compound & symmetry & system & functional & result \\
\hline
rhombohedral ordered Sn$_{0.3}$Si$_{0.7}$ & R3m & - & LDA & lowest optical phonon at the zone centre (negative if imaginary) 46.81 cm⁻¹ \\
CdSn5O6 & Pmm2 & -4.5% biaxial strain in the (001) plane, other dimensions held & PBE+D3(BJ) & calculated band gap 0.00 eV \\